Cu(cyclo[CCH2CH2CHCHCH2CH2CH]) adsorbed on Al/Cu-terminated θ-CuAl2(101); r2SCAN+rVV10//rev-vdW-DF2 (remark: the same calculation in rev-vdW-DF2 missed its lab check); E_f [reference phases: Cu(s), CH4(g), H2(g)]: 8.65 eV
cleavage of the Si–O bond by H3PO4 in water for the Si(OSiH3)(OH)2-OSiH3 cluster model of SiO2, plus 6 explicit H2O, etchant conc. 1 M, proceeding associatively; ωB97M-V/SMD//B3LYP-D4 (remark: this method missed its lab check); ΔEel(separated reactants → product complex): -47.9 kJ mol⁻¹